Simulation summary

DFT-PBEsol gives Ba3Mo2O7 (space group I4/mmm) (-3% biaxial strain in the (110) plane, other dimensions held) a density of states within about 0.4 eV of the Fermi level of 0.340 states/eV per atom, an energy relative to the unstrained cell of 31.73 meV/atom and a mean in-plane stress, positive in tension of -12.48 GPa.

PBEsol+U predicts that LiTi₂O₄ spinel ((001) plane strained biaxially by +4.5%) has a density of states within about 0.4 eV of the Fermi level of 0.320 states/eV per atom.

DFT-r2SCAN predicts that Sn₃VS₈ (space group Pmm2) has a density of states within about 0.4 eV of the Fermi level of 0.276 states/eV per atom, a spin polarisation near the Fermi level of 13.73 % and a largest spin moment on one atom of 1.136 μB.

DFT-PBE gives Pt₂Si (space group Pnma) a density of states within about 0.4 eV of the Fermi level of 0.150 states/eV per atom.

PW91 gives ScTaSn2 (space group Pmn21) a density of states within about 0.4 eV of the Fermi level of 0.523 states/eV per atom.

DFT-PBE gives MoReS2Se2 (space group P3m1) a density of states within about 0.4 eV of the Fermi level of 0.459 states/eV per atom, a spin polarisation near the Fermi level of 5.72 % and a largest spin moment on one atom of 0.253 μB.

DFT-r2SCAN predicts that CuAl₅ (space group Pmmn) (under 1.5 GPa pressure) has a density of states within about 0.4 eV of the Fermi level of 0.365 states/eV per atom.

DFT (LDA) predicts that Ru5Si3 (space group Pbam) has a density of states within about 0.4 eV of the Fermi level of 0.711 states/eV per atom.

DFT-PBE predicts that Hf₃V₃Al₆C₁₀ (space group P3̄m1) has a density of states within about 0.4 eV of the Fermi level of 0.227 states/eV per atom.

DFT (LDA) predicts that Mo₃SnS₈ (space group Pmm2) ((010) plane strained biaxially by -1.2%) (remark: doubtful: the average over energy may be far from the value at the Fermi level itself, and can even change the other way) has a density of states within about 0.4 eV of the Fermi level of 0.229 states/eV per atom.

DFT-PBE gives Os₂P₃C (space group Pmn2₁) (under 8 GPa pressure) a density of states within about 0.4 eV of the Fermi level of 0.324 states/eV per atom.

DFT (LDA) gives VPt₂Si₃ (space group Pmc2₁) ((001) plane strained biaxially by +1%) a density of states within about 0.4 eV of the Fermi level of 0.334 states/eV per atom, an energy relative to the unstrained cell of 3.035 meV/atom and a mean in-plane stress, positive in tension of 3.545 GPa.